DFT results

formula	space group	system	functional	result
Y2PTe2Se	P-3m1	constrained to the Y2PTe2S lattice	PBE	density of electronic states g(E) within roughly 0.2 eV on either side of the Fermi level 1.074 states/eV per atom
Sn3Zn2O8	P63mc	-3% biaxial strain parallel to (0001)	HSE06@PBE	computed min. direct gap 3.497 eV